Calculated properties

## HfZrSb in Pnma
the Boltzmann equation for a metal (on r2SCAN's electron-phonon coupling, with PBEsol's spin-orbit correction) results
electron λ_mfp (300 K, r2SCAN, any SOC correction applied): 3.6 nm
phonon contribution to the electrical resistivity at 300 K at the r2SCAN level, with any spin-orbit coupling (SOC) correction included: 64.05 μΩ·cm
electrical resistivity of a square nanowire 8 nm wide at 300 K (r2SCAN, with any SOC correction): 65.2 μΩ·cm
r2SCAN Drude scattering time τ of electrons at 300 K, including any SOC correction: 9.7 fs
ratio of the largest to the smallest principal resistivity: 1.71
smallest principal value of the phonon-limited resistivity tensor at 300 K: 48.25 μΩ·cm

## Mo4P3Te2 in No. 166
the Boltzmann equation for a metal (on r2SCAN's electron-phonon coupling, with PBEsol's spin-orbit correction) results
electron λ_mfp (300 K, r2SCAN, any SOC correction applied): 6.0 nm
phonon contribution to the electrical resistivity at 300 K at the r2SCAN level, with any spin-orbit coupling (SOC) correction included: 39.28 μΩ·cm
electrical resistivity of a square nanowire 8 nm wide at 300 K (r2SCAN, with any SOC correction): 37.5 μΩ·cm
r2SCAN Drude scattering time τ of electrons at 300 K, including any SOC correction: 13.8 fs
ratio of the largest to the smallest principal resistivity: 20.75
smallest principal value of the phonon-limited resistivity tensor at 300 K: 26.81 μΩ·cm

## Sc2Mg12N3 in R-3m
phonons alone in r2SCAN, at 300 K results
electron λ_mfp (300 K, r2SCAN, any SOC correction applied): 18.0 nm
phonon contribution to the electrical resistivity at 300 K at the r2SCAN level, with any spin-orbit coupling (SOC) correction included: 10.54 μΩ·cm

## HfTiN in Cmmm
the Boltzmann equation for a metal (on r2SCAN's electron-phonon coupling, with PBEsol's spin-orbit correction) results
electron λ_mfp (300 K, r2SCAN, any SOC correction applied): 5.1 nm
electron-phonon resistivity ρe-ph at T = 300 K: 31.92 μΩ·cm
electrical resistivity of a square nanowire 8 nm wide at 300 K (r2SCAN, with any SOC correction): 23.0 μΩ·cm
r2SCAN Drude scattering time τ of electrons at 300 K, including any SOC correction: 11.1 fs
resistivity along the most resistive direction divided by that along the least resistive (r²SCAN, any spin-orbit correction included): 3.15
phonon-limited resistivity at 300 K along the most conductive direction (r2SCAN, with any spin-orbit correction): 17.45 μΩ·cm

## scandium zirconium nitride ScZrN in No. 187
phonons alone in r2SCAN, at 300 K results
electron λ_mfp (300 K, r2SCAN, any SOC correction applied): 10.0 nm
electron-phonon resistivity ρe-ph at T = 300 K: 48.06 μΩ·cm

## Sc7B8O3 in No. 164
phonons alone in r2SCAN, at 300 K results
electron λ_mfp (300 K, r2SCAN, any SOC correction applied): 9.9 nm
electron-phonon resistivity ρe-ph at T = 300 K: 23.96 μΩ·cm

## D023 HfAl3 in I4/mmm
the Boltzmann equation for a metal (on r2SCAN's electron-phonon coupling, with PBEsol's spin-orbit correction) results
electron λ_mfp (300 K, r2SCAN, any SOC correction applied): 16.7 nm
electron-phonon resistivity ρe-ph at T = 300 K: 11.55 μΩ·cm
electrical resistivity of a square nanowire 8 nm wide at 300 K (r2SCAN, with any SOC correction): 28.0 μΩ·cm
r2SCAN Drude scattering time τ of electrons at 300 K, including any SOC correction: 20.1 fs
resistivity along the most resistive direction divided by that along the least resistive (r²SCAN, any spin-orbit correction included): 2.00
phonon-limited resistivity at 300 K along the most conductive direction (r2SCAN, with any spin-orbit correction): 9.62 μΩ·cm
measured: resistivity = 16.8 μΩ cm (293 K)

## magnesium zirconium antimonide MgZrSb in No. 139
the Boltzmann equation for a metal (on r2SCAN's electron-phonon coupling, with PBEsol's spin-orbit correction) results
electron λ_mfp (300 K, r2SCAN, any SOC correction applied): 9.2 nm
phonon contribution to the electrical resistivity at 300 K at the r2SCAN level, with any spin-orbit coupling (SOC) correction included: 18.73 μΩ·cm
electrical resistivity of a square nanowire 8 nm wide at 300 K (r2SCAN, with any SOC correction): 27.6 μΩ·cm
r2SCAN Drude scattering time τ of electrons at 300 K, including any SOC correction: 13.9 fs
ratio of the largest to the smallest principal resistivity: 20.51
smallest principal value of the phonon-limited resistivity tensor at 300 K: 12.79 μΩ·cm

## osbornite (TiN)
phonons alone in r2SCAN, at 300 K results
electron λ_mfp (300 K, r2SCAN, any SOC correction applied): 3.8 nm
electron-phonon resistivity ρe-ph at T = 300 K: 16.48 μΩ·cm
measured: resistivity = 22 μΩ cm (298 K)

## intermetallic LiPd2Be15 in No. 156
phonons alone in r2SCAN, at 300 K results
electron λ_mfp (300 K, r2SCAN, any SOC correction applied): 18.0 nm
electron-phonon resistivity ρe-ph at T = 300 K: 15.24 μΩ·cm

## barium nitride Ba2N in No. 166
phonons alone in r2SCAN, at 300 K results
electron λ_mfp (300 K, r2SCAN, any SOC correction applied): 7.9 nm
phonon contribution to the electrical resistivity at 300 K at the r2SCAN level, with any spin-orbit coupling (SOC) correction included: 65.21 μΩ·cm

## Be16BC7 in No. 123
phonons alone in r2SCAN, at 300 K results
electron λ_mfp (300 K, r2SCAN, any SOC correction applied): 10.4 nm
electron-phonon resistivity ρe-ph at T = 300 K: 48.02 μΩ·cm

## intermetallic Mg5In6 in No. 12
phonons alone in r2SCAN, at 300 K results
electron λ_mfp (300 K, r2SCAN, any SOC correction applied): 12.8 nm
phonon contribution to the electrical resistivity at 300 K at the r2SCAN level, with any spin-orbit coupling (SOC) correction included: 8.46 μΩ·cm

## tantalum vanadium phosphide TaV2P in No. 63
the Boltzmann equation for a metal (on r2SCAN's electron-phonon coupling, with PBEsol's spin-orbit correction) results
electron λ_mfp (300 K, r2SCAN, any SOC correction applied): 5.4 nm
electron-phonon resistivity ρe-ph at T = 300 K: 33.03 μΩ·cm
electrical resistivity of a square nanowire 8 nm wide at 300 K (r2SCAN, with any SOC correction): 49.5 μΩ·cm
r2SCAN Drude scattering time τ of electrons at 300 K, including any SOC correction: 13.4 fs
resistivity along the most resistive direction divided by that along the least resistive (r²SCAN, any spin-orbit correction included): 1.08
phonon-limited resistivity at 300 K along the most conductive direction (r2SCAN, with any spin-orbit correction): 31.60 μΩ·cm

## YB2C2 in No. 55
phonons alone in r2SCAN, at 300 K results
electron λ_mfp (300 K, r2SCAN, any SOC correction applied): 10.9 nm
electron-phonon resistivity ρe-ph at T = 300 K: 17.15 μΩ·cm

## TiSiTe in No. 164
the Boltzmann equation for a metal (on r2SCAN's electron-phonon coupling, with PBEsol's spin-orbit correction) results
electron λ_mfp (300 K, r2SCAN, any SOC correction applied): 3.4 nm
phonon contribution to the electrical resistivity at 300 K at the r2SCAN level, with any spin-orbit coupling (SOC) correction included: 98.67 μΩ·cm
electrical resistivity of a square nanowire 8 nm wide at 300 K (r2SCAN, with any SOC correction): 92.0 μΩ·cm
r2SCAN Drude scattering time τ of electrons at 300 K, including any SOC correction: 7.7 fs
ratio of the largest to the smallest principal resistivity: 5.67
smallest principal value of the phonon-limited resistivity tensor at 300 K: 71.58 μΩ·cm

## intermetallic Ba5Pd4Cu4 in No. 71
phonons alone in r2SCAN, at 300 K results
electron λ_mfp (300 K, r2SCAN, any SOC correction applied): 11.8 nm
electron-phonon resistivity ρe-ph at T = 300 K: 29.41 μΩ·cm

## Nb5TcNi2B6 in Cm
phonons alone in r2SCAN, at 300 K results
electron λ_mfp (300 K, r2SCAN, any SOC correction applied): 4.0 nm
electron-phonon resistivity ρe-ph at T = 300 K: 56.09 μΩ·cm

## B20 RhSn
the Boltzmann equation for a metal (on r2SCAN's electron-phonon coupling, with PBEsol's spin-orbit correction) results
electron λ_mfp (300 K, r2SCAN, any SOC correction applied): 11.3 nm
phonon contribution to the electrical resistivity at 300 K at the r2SCAN level, with any spin-orbit coupling (SOC) correction included: 51.23 μΩ·cm
electrical resistivity of a square nanowire 8 nm wide at 300 K (r2SCAN, with any SOC correction): 112.6 μΩ·cm
Drude relaxation time at 300 K: 29.1 fs
resistivity along the most resistive direction divided by that along the least resistive (r²SCAN, any spin-orbit correction included): 1.00
phonon-limited resistivity at 300 K along the most conductive direction (r2SCAN, with any spin-orbit correction): 51.23 μΩ·cm

## lanthanum iridium tin germanide La4Ir2Sn3Ge2 in No. 12
the Boltzmann equation for a metal (on r2SCAN's electron-phonon coupling, with PBEsol's spin-orbit correction) results
electron λ_mfp (300 K, r2SCAN, any SOC correction applied): 1.5 nm
phonon contribution to the electrical resistivity at 300 K at the r2SCAN level, with any spin-orbit coupling (SOC) correction included: 214.25 μΩ·cm
electrical resistivity of a square nanowire 8 nm wide at 300 K (r2SCAN, with any SOC correction): 139.4 μΩ·cm
r2SCAN Drude scattering time τ of electrons at 300 K, including any SOC correction: 3.8 fs
ratio of the largest to the smallest principal resistivity: 5.93
smallest principal value of the phonon-limited resistivity tensor at 300 K: 125.34 μΩ·cm

## yttrium scandium titanium boride YSc2Ti3B12 in No. 191
phonons alone in r2SCAN, at 300 K results
electron λ_mfp (300 K, r2SCAN, any SOC correction applied): 15.6 nm
phonon contribution to the electrical resistivity at 300 K at the r2SCAN level, with any spin-orbit coupling (SOC) correction included: 8.15 μΩ·cm

## intermetallic CaMg2 in No. 227
phonons alone in r2SCAN, at 300 K results
electron λ_mfp (300 K, r2SCAN, any SOC correction applied): 16.0 nm
phonon contribution to the electrical resistivity at 300 K at the r2SCAN level, with any spin-orbit coupling (SOC) correction included: 9.31 μΩ·cm

## zirconium beryllium boride Zr4BeB7 in No. 35
phonons alone in r2SCAN, at 300 K results
electron λ_mfp (300 K, r2SCAN, any SOC correction applied): 24.1 nm
electron-phonon resistivity ρe-ph at T = 300 K: 7.08 μΩ·cm

## intermetallic Ti4RuOs3 in No. 166
the Boltzmann equation for a metal (on r2SCAN's electron-phonon coupling, with PBEsol's spin-orbit correction) results
electron λ_mfp (300 K, r2SCAN, any SOC correction applied): 46.9 nm
phonon contribution to the electrical resistivity at 300 K at the r2SCAN level, with any spin-orbit coupling (SOC) correction included: 6.30 μΩ·cm
electrical resistivity of a square nanowire 8 nm wide at 300 K (r2SCAN, with any SOC correction): 35.6 μΩ·cm
Drude relaxation time at 300 K: 62.5 fs
resistivity along the most resistive direction divided by that along the least resistive (r²SCAN, any spin-orbit correction included): 1.00
phonon-limited resistivity at 300 K along the most conductive direction (r2SCAN, with any spin-orbit correction): 6.28 μΩ·cm